[r²SCAN+rVV10] monoclinic magnesium indium fluoride (MgInF₃) (space group C2/m): isochoric specific heat capacity (298 K) = 0.547 J/(g K)
[r²SCAN+rVV10] monoclinic Mg₂Sn₂AsP₃ (space group C2): isochoric specific heat capacity (298 K) = 0.394 J/(g K)
[r²SCAN+U] monoclinic K₂Co₃V₂O₈(OH)₂ (space group C2/m): isochoric specific heat capacity (298 K) = 0.657 J/(g K)
[r²SCAN] orthorhombic potassium vanadium trioxide (KVO₃) (space group Pbcm): isochoric specific heat capacity (298 K) = 0.691 J/(g K)
[r²SCAN] orthorhombic calcium vanadium nitride (Ca₅VN₅) (space group Pbcm): isochoric specific heat capacity (298 K) = 0.678 J/(g K)
[r²SCAN+rVV10] orthorhombic barium lutetium telluride (BaLu₂Te₄) (space group Pnma): isochoric specific heat capacity (298 K) = 0.172 J/(g K)
[r²SCAN+rVV10] orthorhombic CsLa₂CuTeS₃ (space group Cmcm): isochoric specific heat capacity (298 K) = 0.272 J/(g K)
[r²SCAN] monoclinic Cd₂Si₂AsP₃ (space group C2): isochoric specific heat capacity (298 K) = 0.385 J/(g K)
[r²SCAN] orthorhombic BeGeAsP (space group I2₁2₁2₁): isochoric specific heat capacity (298 K) = 0.436 J/(g K)
[r²SCAN] orthorhombic caesium iodate (CsIO₃) (space group Pmn2₁): isochoric specific heat capacity (298 K) = 0.334 J/(g K)
[r²SCAN] trigonal yttrium oxide carbodiimide (Y₂O₂(CN₂)) (space group P3̄m1): isochoric specific heat capacity (298 K) = 0.503 J/(g K)
[r²SCAN] orthorhombic Sr₄N₂S (space group Cmcm): isochoric specific heat capacity (298 K) = 0.393 J/(g K)